Crystal; Symmetry; Case; Method; Result
tetragonal ordered Mg0.5Zn0.5Si0.5Ge0.5P2; #82; -; PET-OMat-S (machine-learned potential); bulk modulus 71 GPa
Pd6NiAg; P4/mmm; neutral Pd vacancy (next to 4 Ag and 8 Pd), 32-atom cell; r²SCAN; "D(E) averaged from about 0.4 eV below to about 0.4 eV above E_F 1.045 states/eV per atom; spin polarisation of the electronic states near the Fermi level -40.63 %; net μ_spin per cell 10.34 Bohr magnetons; largest on-site spin moment 1.058 Bohr magnetons"